[r2SCAN] trigonal NNb2 (space group P-31m), interstitial Cl diffusion, at the rate-limiting saddle point for three-dimensional migration, Cl adjacent to 5 Nb and 3 N, while at equilibrium Cl replaces one N and pushes it off its site: nearest Cl–Nb separation = 2.30 Å, nearest Cl–N separation = 2.41 Å, distance between the Cl atom and the closest Nb site of the perfect lattice = 1.72 Å, Cl jump distance = 3.55 Å